DFT results

1. clean GaN(10-10) with its in-plane lattice constants changed by +3.0%, neutral In atom on Ga's site, 1.40 nm² slab cell: r2SCAN+rVV10 average indium–host bond length in the first atomic layer of the surface 2.09 Å, bond length averaged over all bonds from a second-atomic-layer In atom to the host lattice 2.14 Å, average In–host bond length for In in the third atomic layer 2.15 Å, mean length of the In atom's bonds to the host (in the fourth atomic layer) 2.13 Å, mean bond length ⟨d(In–host)⟩ for In at a site in the 6th atomic layer 2.13 Å
2. clean GaAs(001)-c(4×4)β, neutral In atom on Ga's site, 1.28 nm² cell: r2SCAN+rVV10 average In–host bond length for In in the third atomic layer 2.65 Å, mean length of the In atom's bonds to the host (in the fifth atomic layer) 2.59 Å, mean length of the In atom's bonds to the host (in the seventh atomic layer) 2.59 Å, mean length of the In atom's bonds to the host (in the ninth atomic layer) 2.58 Å